Calculated properties

Compound & Symmetry & System & Functional & Remark & Result & measured \\
\hline
zinc-blende CdS & F-43m & (110) surface, 6.3 Å film & SCAN & - & VBM depth below vacuum 6.15 eV & CdS (phase not stated): ionisation energy 6.7 eV (single crystal, (110) face, 1x1 surface) \\
(0 0 1)-oriented Mg$_4$ZnO$_5$ surface & Immm & 22.4 Å film & MACE-MPA-0 (machine-learned potential) & - & γ$_{surf}$ 1.97 J/m2 & - \\
NaSi2N3 & Cmc21 & - & DFT (PBEsol) & - & formation energy -1.18 eV/atom & - \\
(1 0 0)-oriented Ti$_2$SiGe$_3$ surface & C2 & 4.3 Å film & PET-OMAD-S (machine-learned potential) & - & γ$_{surf}$ 1.35 J/m2 & - \\
(1 1 1)-oriented silver surface & - & 4.7 Å film & PBE+D3(BJ) & - & γ$_{surf}$ 1.30 J/m2 & Ag (Fm-3m): mean surface energy 1.13 J/m² \\
MnFe$_2$Al & Immm & neutral aluminum monovacancy, under +0.75% of biaxial strain in the (100) plane ({110} on the underlying cubic axes), 32-atom cell, from the pure elements & LAK & doubtful: it includes the strain energy of another functional's geometry & defect formation energy 1.79 eV & - \\
VWMo2Si8 & I-4m2 & neutral Si vacancy (next to 2 Mo, 5 Si, 2 V and 1 W), 24-atom cell & DFT (PBE) & - & average DOS within approximately ±0.4 eV of the Fermi level 0.457 states/eV per atom & - \\
AgBiPCl & R3m & - & rVV10 & - & calculated band gap 0.54 eV & - \\
(0001)-oriented hexagonal close-packed nickel surface & - & 15.9 Å film & DFT (PBE) & doubtful: it includes the strain energy of another functional's geometry & γ$_{surf}$ 1.79 J/m2 & Ni (Fm-3m): mean surface energy 1.9 J/m² \\
molybdenum(VI) oxide & Cmcm & - & DFT (PBEsol) & - & incompressibility 111 GPa & - \\
(0 0 1)-oriented HfTa$_2$Si$_6$ surface & C222 & 6.6 Å film & r2SCAN meta-GGA & - & avg. NN distance r$_{NN}$ 2.566 Å; slab thickness between the outermost nuclei 4.543 Å; closest atom–atom distance 2.536 Å & - \\
La2RuFeSi2 & P-4m2 & - & DFT (PBE) & - & a-axis length 4.180 Å; cell parameter along the c axis 7.156 Å & - \\
ScBi$_2$FeO$_6$ & R3 & neutral iron antisite on the bismuth site (site 1 of 2), 30-atom cell & DFT (PBE) & - & avg. 1NN radial relaxation around the defect (+ outward, − inward) -0.229 Å; maximum host-atom displacement 0.408 Å & - \\
potassium ozonide & I4/mcm & rubidium-for-potassium substitution (site 2 of 2), 1 in 8 & DFT (PBE) & - & a-axis length 8.886 Å; cell parameter along the c axis 7.231 Å; avg. dopant–NN distance (8 neighbors) 3.003 Å; ΔV/V (per-atom volumes) 2.209 % & - \\
lithium tetraselenophosphate & I-42m & - & RPBE+D3 & - & electron effective mass m* 1.13 m0 & - \\
(11-20)-oriented Cd$_2$PCl surface & P3m1 & 8.6 Å film & r2SCAN meta-GGA & - & γ$_{surf}$ 0.24 J/m2 & - \\
kesterite CZTS & - & under -0.8% of biaxial strain in the (001) plane & DFT (PBEsol) & - & a-axis length 5.339 Å; cell parameter along the c axis 10.88 Å & unstrained Cu2ZnSnS4 (kesterite, I-4): a = 5.427, c = 10.84 Å \\
(11-20)-oriented rhombohedral antimony surface & R-3m & 6.6 Å film & DFT (PBE) & - & electron affinity (EA) 4.38 eV & - \\
Au2AgPd5In2 & Pm & - & LAK & doubtful: it includes the strain energy of another functional's geometry & formation energy -0.10 eV/atom & - \\
Sb2SSeTe & R3m & sheet, 1 layer & PBE+D3(BJ) & - & cleavage energy E$_{cl}$ 0.41 J/m2 & - \\
Ge$_2$Sb$_2$Se$_5$ & P-3m1 & sheet, 2 layers & HSE06@PBE & - & calculated lowest direct bandgap 0.547 eV & - \\
Sn3Se2S4 & P-1 & - & MACE-MPA-0+D3(BJ) (machine-learned potential) & - & incompressibility 38 GPa & - \\
AlGa$_3$P$_2$As$_2$ & R3m & - & GFN1-xTB (tight binding) & doubtful: the cell and its end members may not have kept one structure & mixing enthalpy with respect to R3m Al$_2$PAs and R3m Ga$_2$PAs -17.54 meV per atom & - \\
VW3 & Cmmm & (010) surface, 8.9 Å film & r2SCAN meta-GGA & - & average DOS within approximately ±0.2 eV of the Fermi level 0.766 states/eV per atom & - \\